r²SCAN+rVV10 gives the reaction O-H* + Hf(MeCp)2Me(OMe) → O-Hf(MeCp)2(OMe)* + CH4 (first ligand exchange) on hydroxylated α-Al2O3(0001), with 15.3 bridging OH per nm² (1.37 nm² cell) (remark: this method missed its lab check on barriers) an activation barrier (from the adsorbed state) of 1.79 eV, a transition-state energy (relative to the separated reactants) of 0.81 eV, a reverse barrier (from the adsorbed products) of 2.26 eV and an overall barrier (largest rise from any state to a later one, desorption included) of 1.79 eV. GGA-PBEsol predicts that indium-doped ZrO2 in the polar Pca2_1 phase, In on 6.25% of cation sites with compensating V_O on 1.56% of O sites (stress-free, one quasi-random Zr30In2O63 cell, uniform polarization reversal with oxygen crossing the cation planes, through Pbcm) (remark: the same calculation in r2SCAN+rVV10 missed its lab check; real films switch at far lower fields) has an intrinsic coercive field from the path's steepest slope (forward) of 16.9 MV/cm and an intrinsic coercive field from the path's steepest slope (backward) of 15.0 MV/cm. RPBE//rev-vdW-DF2 gives HCN* → CH* + N* on Rh(111) already carrying 2.0 × 10¹⁴ CN/cm² (1.01 nm² cell) (remark: not checked against measurements) a reaction energy (each species adsorbed separately) of -0.62 eV. r²SCAN+rVV10 gives antipolar orthorhombic (Pbca) ZrO2 with Fe on 18.8% of the cation sites and compensating vacancies on 4.69% of the O sites (stress-free, one quasi-random Zr26Fe6O61 cell) a mean Bader charge of Fe of 1.84 e, a mean Bader charge of Zr of 2.68 e and a mean Bader charge of O of -1.32 e. r²SCAN with semicore states gives an O atom (bonded to 1 In and 2 Zn at 1.93 to 2.06 Å) in a-InGaZnO (In:Ga:Zn = 4:2:3) (defect-free, quenched sample 1) (remark: such values missed their lab check; a learned potential made the glass) a quadrupole coupling C_Q of ¹⁷O of 5.66 MHz. rev-vdW-DF2 on r²SCAN+rVV10 geometries gives the reaction Si-N + HF → Si-F + H-N of one molecule with one Si-N bond in amorphous Si4O5N2 network (at the bond with the lowest transition state found) (remark: barely checked against measurements; a learned potential made the glass; probably about 0.2 eV too low, to judge by coupled cluster on molecules; the attacked bond doesn't fully break) an activation barrier (from the molecule's lowest state beside the bond) of 0.24 eV. rev-vdW-DF2 gives a supported Ni cluster of 2 atoms on α-SiO2(101) (cristobalite) with 4.9 single SiOH/nm² (unreacted with the surface) (remark: the same calculation in r2SCAN+rVV10 missed its lab check; may include a change of the surface itself; rests on an intact structure that is metastable against reacting with the surface) an energy of the heaped or upright form less the flat-lying form of -0.16 eV. r²SCAN+rVV10 predicts that perovskite CaHfO3 ((001) film at 0% biaxial strain, space group Pnma) (remark: not checked against measurements; functionals give different space groups) has a share of O in the valence band edge of 0.94, a share of Hf in the valence band edge of 0.05, a share of Hf in the conduction band edge of 0.84, a share of Ca in the conduction band edge of 0.08 and a share of O in the conduction band edge of 0.08. DD-r²SCAN gives W on Hf's site in monoclinic HfO2 [P21/c] (net spin 1 μB at charge +1 and 2 μB at charge 0) (remark: the host also self-traps holes; such values missed their lab check) a vertical emission energy if radiative (hole capture at charge 0) of 2.77 eV and a vertical photoionization energy (hole release from charge +1) of 4.82 eV. ωB97M-V//ωB97X-D3(BJ) gives the gas-phase dissociation CHBrI2 → CBrI2 + H (remark: not checked against measurements) a bond dissociation energy at 0 K of 3.92 eV. GGA-PBEsol predicts that W on Ti's site next to a vacancy of Ti in α-Ti [P63/mmc] (in the lowest form on its migration path) (remark: a rival form or path lies close; this method missed its lab check) has a relaxation volume of -8.9 Å³. r²SCAN+rVV10 gives the ferroelectric orthorhombic phase of ZrO2 with 6.25% Si on cation sites, the dopants filling neighbouring cation layers perpendicular to [010] one after another (stress-free, Zr30Si2O64 cell, single domain, axis 1 the long one and 3 along the polarization as counted from fluorite) a clamped-ion piezoelectric constant e33 of 0.56 C/m², an internal-strain part of the piezoelectric constant e33 of -2.73 C/m² and a clamped-ion elastic constant C33 of 434 GPa. rev-vdW-DF2 gives CH3C(C)CHC adsorbed on Ru(0001) already carrying 11.8 O adatoms per square nanometre (1.02 nm² cell) a net Bader charge on the adsorbate of -0.43 e, a work function change on adsorption of -1.01 eV and a highest harmonic wavenumber of the adsorbate of 3076 cm-1. GGA-PBEsol predicts that the layered hexagonal polymorph of GaN with its layers kept planar (clamped to the wurtzite phase's (0001) plane at 0% biaxial strain) (remark: not checked against measurements) has a lattice constant a of 3.183 Å and a lattice constant c of 5.069 Å. rev-vdW-DF2 predicts that Se-site Ni in free-standing 2H-WSe2 single layer has a most stable charge with Fermi level in mid gap of 0.00 e. r²SCAN+rVV10 in VASP predicts that propene adsorbed on bare Cu(111) (coverage 1.14 per nm², intact) (remark: this method missed its lab check) has an adsorption energy (negative if bound) of -0.65 eV.